Within hybrid DFT (HSE06), Hf at the Si position paired with an interstitial Li atom in alpha-quartz O$_{2}$Si (charge 0, spin 1/2, about C2 symmetry, nucleus: Si with 4 O at 1.60 to 1.63 Å, 3.17 Å from the atom with the most spin, mean of 2 alike) (remark: this charge is never the stable one; the isotropic part lacks core polarization) is found to have a ²⁹Si HFC A$_{xx}$ (principal value of smallest magnitude) of 1.45 MHz, a ²⁹Si A-tensor principal component of second-largest magnitude of 1.84 MHz and a ²⁹Si A-tensor eigenvalue of greatest magnitude of 2.36 MHz.

Within hybrid DFT (HSE06), Au at the Si position in 3C-CSi (3C polytype, charge -2, spin 1/2, about Cs symmetry, nucleus: Si with 4 C at 1.84 to 1.91 Å, 1.84 Å from the atom with the most spin, mean of 2 alike) (remark: the isotropic part lacks core polarization) is found to have a ²⁹Si HFC A$_{xx}$ (principal value of smallest magnitude) of 17.5 MHz, a ²⁹Si A-tensor principal component of second-largest magnitude of 18.1 MHz and a ²⁹Si A-tensor eigenvalue of greatest magnitude of 18.5 MHz.